Calculated properties

| Compound | Space group | Case | Functional | Result |
|---|---|---|---|---|
| Cr2LuYO8 | No. 119 | treated as non-magnetic | PBEsol | atomic volume 13 Å³ per atom |
| CrRbSe2 | No. 166 | - | WC | bulk modulus B 49 GPa |